First-principles data

3R-NbSe2, sheet, 4 ML by LDA -> density of states within about 0.2 eV of the Fermi level 0.901 states/eV per atom
WC-type MoP(11-20) surface, 8.0 Å slab by optB88-vdW -> density of states within about 0.2 eV of the Fermi level 0.935 states/eV per atom
Hf3AsPS3 (space group P-6) by optB88-vdW -> volume 20.1 Å³/atom
SnSiO4(010) surface (space group P21212), 4.9 Å slab by r2SCAN+rVV10 -> electron affinity 4.79 eV
ZrSnSe4 (space group Imma), (110) surface, 8.2 Å film by RPBE -> ionization potential 5.65 eV
Be2CdZnTe3Se(010) surface (space group Cm), 4.1 Å slab by r2SCAN -> electron affinity 2.73 eV
Pt2Ni3(001) surface (space group C2/m), 8.4 Å slab by vdW-DF-cx -> magnetic moment 0.60 μB/atom
Cu6Br2FI3 (space group P31m) by SevenNet-0 (machine-learned potential) -> volume 23.8 Å³/atom
GaInAsSb (space group P3m1) by PBE -> volume 29.8 Å³/atom
Zr3HfCr2N6 (space group P-62m) by TPSS -> density of states within about 0.4 eV of the Fermi level 0.519 states/eV per atom, spin polarisation near the Fermi level 24.83 %, largest spin moment on one atom 1.591 μB
MnFeCo3Ni3 (space group R-3m), neutral Co-on-Fe antisite, 32-atom cell, from the pure elements by PBEsol -> formation energy 0.16 eV
WMo3Te8 (space group P-6m2), neutral tellurium vacancy defect (Vac_Te) (site 4 of 4), 36 atoms per supercell by HSE06@PBE -> calculated widest gap near the Fermi level 0.963 eV, calculated gap between filled and empty levels 0.963 eV, net spin moment of the cell 2 μB, largest spin moment on one atom 0.605 μB